DFT results

EAM (force field) run on TiAg3 in P63/mmc, no. 194, (0001)-plane biaxial strain: -2% finished: strain energy per atom = 9.669 meV atom⁻¹, mean in-plane stress σ∥ (positive = tensile) = -4.757 GPa
MACE-MPA-0 (machine-learned potential) run on CoAuCu in P3m1, no. 156, (11-20)-plane biaxial strain: +3% finished: strain energy per atom = 16.54 meV atom⁻¹, mean in-plane stress σ∥ (positive = tensile) = 6.115 GPa
PET-OMat-S+D3(BJ) (machine-learned potential) run on aluminum phosphide in P42/mnm, no. 136, (100)-plane biaxial strain: +1.5% finished: strain energy per atom = 0.679 meV atom⁻¹, mean in-plane stress σ∥ (positive = tensile) = 1.489 GPa
DFT (PBEsol) run on Sr2TaNbO7 in Cm, no. 8, under biaxial strain of -4.5% in the (001) plane, other dimensions fixed finished: strain energy per atom = 50.64 meV atom⁻¹, mean in-plane stress σ∥ (positive = tensile) = -11.43 GPa
DFT-LDA run on Mg2Sn2P3As in C2, +1.5% biaxial strain in the (001) plane finished: strain energy per atom = 3.193 meV atom⁻¹, mean in-plane stress σ∥ (positive = tensile) = 1.339 GPa
SevenNet-l3i5 (machine-learned potential) run on perovskite gadolinium scandate, +1% strain applied along the [100] axis finished: strain energy per atom = 0.841 meV atom⁻¹, applied uniaxial stress (σ > 0 for tension) = 2.112 GPa
SevenNet-0 (machine-learned potential) run on Ta6O in C2/m, no. 12, (001)-plane biaxial strain: +1.2% finished: strain energy per atom = 1.944 meV atom⁻¹, mean in-plane stress σ∥ (positive = tensile) = 1.522 GPa
GFN1-xTB (tight binding) run on AlB3N4 in P-4m2, no. 115, +3% strain applied along the [110] axis finished: strain energy per atom = 8.318 meV atom⁻¹, applied uniaxial stress (σ > 0 for tension) = 12.51 GPa